DFT results

Calculations on TiMoZrC (P6_3mc) with MACE-MPA-0 (machine-learned potential) yield a cell volume per atom of 15.2 Å3/atom.
Calculations on delafossite CuGaO2 (R-3m) (+1% biaxial strain in the (0001) plane) with PBEsol (remark: doubtful) yield a c-axis component of the lattice thermal conductivity tensor at 300 K of 37.36 W/(m K).
Calculations on NbTiMo2 (Fm-3m) with r2SCAN yield an E_form of -0.08 eV/atom.
With PBEsol, we obtain for fcc palladium a unit-cell parameter a of 3.878 angstrom, a crystallographic density Dx of 12.12 g/cm³, a mean nearest-neighbour distance of 2.742 angstrom and an average distance between Pd and its 12 nearest neighbours of 2.742 angstrom. In the lab, it shows a = 3.88 Å and a density of 12.02 g/cm³ (at STP).
With LDA, we obtain for TiTa2NbC4 (I-4m2) a D(E) averaged from about 0.2 eV below to about 0.2 eV above EF of 0.325 states/eV per atom.
Calculations on HfTaC2 (P4/mmm) ((1+1) SL) with PW91 yield a cell volume per atom of 11.8 Å3/atom.
With PBEsol, we obtain for tetragonal lead titanate (+1% (001) biaxial strain) (remark: doubtful) an electron band mass of 0.78 m0.
Calculations on NbTa2 (P-3m1) with r2SCAN yield a cell volume per atom of 18.0 Å3/atom.